Computed values

free-standing (001) slab of tetragonal (P42/nmc) Hf0.5Zr0.5O2 with 8 cation layers, indexed on a 3.6 × 3.6 × 5.2 Å cell, Hf and Zr in alternate planes, with 2 H2O taken up on each face per 26 Å² cell; r2SCAN+rVV10 (remark: not checked against measurements; it may have no barrier to the lower form; sensitive to the arrangement of H; only metastable); mean bond length of O bound to 2 cations (at the face with the lower vacuum level) 2.02 Å; mean Bader charge of O bound to 2 cations (at the face with the lower vacuum level) -1.27 e; mean bond length of O bound to 4 cations (at the face with the lower vacuum level) 2.22 Å; mean Bader charge of O bound to 4 cations (at the face with the lower vacuum level) -1.33 e; mean bond length of OH bound to 2 cations (at the face with the lower vacuum level) 2.25 Å; mean Bader charge of OH bound to 2 cations (at the face with the lower vacuum level) -0.70 e